Simulation summary

Calculations on an O atom (bonded to 1 In and 2 Zn; to 1 In and 3 Zn without the defect; 3.31 Å from the defect) at an O vacancy (charge +2; the missing O was bonded to 2 In and 2 Zn; nearest metals Zn at 2.3 Å, In at 2.5 Å, Zn at 3.1 Å, Ga at 3.3 Å and In at 3.3 Å) in reduced-density amorphous InGaZnO4 (ρ = 5.24 g cm⁻³) with HSE06 on r2SCAN geometries (remark: such values missed their lab check; a learned potential made the glass) yield a ¹⁷O QCC (C_Q) of 4.63 MHz.